DFT results

| formula | space group | case | method | result |
|---|---|---|---|---|
| YbNi4As2 | P42/mnm | (001) surface, 5.5 Å film | HSE06 | electronic density of states near the Fermi level (within about 0.2 eV) 0.652 states/eV per atom |
| KTl2Br3 | Immm | (010) surface, 16.4 Å film | r²SCAN | ionisation energy 5.6 eV |